DFT results

r2SCAN with HSE06 band edges gives interstitial Ta (Ta_i) in ordered Hf0.5Zr0.5O2 [P-1] (an ordered alloy) (remark: a lower state may be missing; spin-orbit coupling matters here, and is left out; less sure for a partly filled d or f shell; the host's gap may be too narrow) a (0/−) charge transition level above the VBM of 4.75 eV and a (0/−) charge transition level below the CBM of 0.63 eV.

HSE06 gives an O vacancy near the interface of SiO2 on the polar faces of 4H-SiC (5.2 Å into the amorphous SiO2 from interface 1, the Si face, (0001), of 4H-SiC against SiO2, total charge +1, reaction: Si-H-Si → Si-Si + H on a nearby anion) (remark: one path at one site in one model; not checked against measurements) a barrier for the forward reaction of 2.44 eV.